Computed values

Crystal; Symmetry; Case; Functional; Remark; Result
Cu5Sc5O13; P1; -; PBEsol+U; -; "electronic dielectric constant 11.9; phonon contribution to the static permittivity 18.5; RI 3.44; birefringence 0.851; electronic zero-frequency reflectivity R(0) 0.302; optical polarizability 49.6 Å³ per formula unit"
La3Ta2N5Se2; I4/mmm; electrons; r²SCAN+SOC; The undoped crystal's own electrons and holes change the coefficient by 10 μV/K or more up to 10¹⁸ per cm³ at 600 K and up to 10¹⁹ at 900 K, and the second set's often at heavier doping and lower temperature too. Those values hang on the gap, and on giving electrons and holes the same relaxation time. r2SCAN usually makes a gap too narrow. HSE06 gives these bands a gap of 0.72 eV; "thermopower at 300 K for a doping level of 1e+18 cm⁻³ -385 μV/K; thermopower at 300 K for a doping level of 1e+19 cm⁻³ -188 μV/K; thermopower at 300 K for a doping level of 1e+20 cm⁻³ -34 μV/K; thermopower at 300 K for a doping level of 1e+21 cm⁻³ -34 μV/K"
Cu3PSe4; I-42m; -; r2SCAN; -; formation energy per atom -0.20 eV per atom
Ag2S; P4/nmm; -; r2SCAN; -; "Kurtz–Perry effective second-harmonic generation coefficient dKP 0.00 pm/V; largest nonlinear optical coefficient d with fundamental and second harmonic polarised in the same direction 0.00 pm/V"
Cu₃Mg₂SbO₆; R-3c, no. 167; at T = 300 K; r2SCAN; -; "median phonon mean free path for heat conduction 65 nm; thermal-conductivity-weighted median phonon group velocity 2.9 km s⁻¹; median lifetime of heat-carrying phonons 18 ps"
Ba₃CaPdO₆; R-3c, no. 167; -; r2SCAN; -; formation energy per atom -2.45 eV per atom
Zn4P6N12Se; I-43m; -; r2SCAN; signs depend on the cell's orientation; second-harmonic generation coefficient d14 3.07 pm/V
C₇H₄N₃OTl; P-1, no. 2; -; r²SCAN+SOC; The holes are so heavy that they may hop rather than move in bands, which the calculation assumes; "intrinsic electrical conductivity in the most conductive direction divided by the relaxation time at 900 K 4.1e-05 ×10¹⁸ per Ω m s; undoped electrical conductivity over relaxation time along the second principal axis at 900 K 3.1e-05 ×10¹⁸ per Ω m s; undoped σ/τ along the least conducting axis at 900 K 1.4e-05 ×10¹⁸ per Ω m s"
defect pyrochlore sodium metaantimonate; -; -; r2SCAN; -; "single-axis rms displacement u_rms (Na, 298 K) 0.131 Å; single-axis rms displacement u_rms (Sb, 298 K) 0.054 Å; single-axis rms displacement u_rms (O, 298 K) 0.084 Å"
antiperovskite Ca₃BiN; Pm-3m, no. 221; -; r2SCAN; -; low-frequency dielectric constant 24.1
sodium yttrium bromide; P2₁/c, no. 14; -; r²SCAN+rVV10; -; "first moment of the normalized sodium partial phonon density of states 128 1/cm; first moment of the normalized yttrium partial phonon density of states 150 1/cm; first moment of the normalized bromine partial phonon density of states 92 1/cm"
BaSrAs₆; Cm, no. 8; -; HSE06+SOC; -; "intrinsic Seebeck coefficient along the direction of highest electrical conductivity at 300 K 95 μV/K; intrinsic Seebeck coefficient along the direction of highest electrical conductivity at 600 K 59 μV/K; intrinsic Seebeck coefficient along the direction of highest electrical conductivity at 900 K 38 μV/K; undoped Seebeck coefficient along the second-best conducting direction at 300 K -36 μV/K; undoped Seebeck coefficient along the second-best conducting direction at 600 K -21 μV/K; undoped Seebeck coefficient along the second-best conducting direction at 900 K -12 μV/K"